DFT results

Q: What does SevenNet-l3i5 (machine-learned potential) give for RbYIn2I6 in R3 (remark: doubtful: it relaxed to a cell whose proportions differ from the given one's by over 8%; without LO-TO splitting)?
A: The highest zone-center phonon is 137 cm⁻¹.